Calculated properties

With r2SCAN+rVV10, we obtain for an orthorhombic (Pca2_1) HfO2(001) ferroelectric capacitor with Rh(111) electrodes at zero bias (thickness 8 cation planes, fcc-Rh strained in plane to the ferroelectric, atomically sharp interfaces, monodomain, polarization with respect to the cubic fluorite phase) (remark: the same calculation in HSE06 missed its lab check; the electrode is strained by up to 5.8%) a p-type SBH (polarization into the interface) of 1.86 eV.